Calculated properties

sodium indium chloride (Na₂In₃Cl₅) (No. 12) by r2SCAN → static dielectric constant 38.2